cubic zirconium oxide sulfide(210) slab, top layer O, then O and S, from the bulk band edges
functional: DFT-r2SCAN
E_vac − E_CBM: 3.86 eV

CdTe2Zn(112) slab (P-4m2), top layer Te, then CdZn, from the bulk band edges
functional: r²SCAN+rVV10
E_vac − E_CBM: 4.01 eV

monoclinic silicon diphosphate(110) slab (P21/c), top layer O, then a half layer of O, O, PO, PO, a half layer of O and O, from the bulk band edges
functional: DFT-r2SCAN
E_vac − E_CBM: 4.12 eV

NZP-type calcium titanium phosphate(10-14) slab, top layer O, then Ti2O3, O and PO, from the bulk band edges
functional: DFT-r2SCAN
E_vac − E_CBM: 4.54 eV